α-quartz SiO2 (space group P3221), Pb on Si's site by HSE06 → distance from the Pb atom to its nearest neighbour, O (charge -2) 2.17 Å, displacement of the Pb atom from the lattice site (charge -2) 0.73 Å
anatase TiO₂ (space group I4₁/amd), Pb dopant on a Ti site by HSE06 (remark: this charge state isn't settled) → distance from the Pb atom to its nearest neighbour, O (charge +4) 2.02 Å, displacement of the Pb atom from the lattice site (charge +4) 0.20 Å, distance from the Pb atom to its nearest neighbour, O (charge +3) 2.03 Å, displacement of the Pb atom from the lattice site (charge +3) 0.09 Å, distance from the Pb atom to its nearest neighbour, O (charge 0) 2.08 Å, displacement of the Pb atom from the lattice site (charge 0) 0.00 Å
sinoite (Si₂ON₂), Pb dopant on a Si site by HSE06 (remark: this charge state isn't settled) → distance from the Pb atom to its nearest neighbour, O (charge 0) 1.99 Å, displacement of the Pb atom from the lattice site (charge 0) 0.21 Å, distance from the Pb atom to its nearest neighbour, O (charge -2) 2.13 Å, displacement of the Pb atom from the lattice site (charge -2) 1.65 Å, distance from the Pb atom to its nearest neighbour, N (charge -4) 2.31 Å, displacement of the Pb atom from the lattice site (charge -4) 1.65 Å
polar orthorhombic HfO₂ (space group Pca2₁), Pb dopant on a Hf site by r2SCAN → distance from the Pb atom to its nearest neighbour, O (charge 0) 2.09 Å, displacement of the Pb atom from the lattice site (charge 0) 0.05 Å, distance from the Pb atom to its nearest neighbour, O (charge -2) 2.25 Å, displacement of the Pb atom from the lattice site (charge -2) 0.13 Å
B-Ta₂O₅, Pb dopant on a Ta site by r2SCAN → distance from the Pb atom to its nearest neighbour, O (charge +1) 2.02 Å, displacement of the Pb atom from the lattice site (charge +1) 0.31 Å, distance from the Pb atom to its nearest neighbour, O (charge 0) 2.08 Å, displacement of the Pb atom from the lattice site (charge 0) 0.08 Å, distance from the Pb atom to its nearest neighbour, O (charge -1) 2.05 Å, displacement of the Pb atom from the lattice site (charge -1) 0.02 Å